DFT results

Crystal	Space group	Case	Functional	WF [eV]
Ti2PdCu2	P4/nmm	(110) surface, 4.5 Å film	DFT (PBEsol)	4.41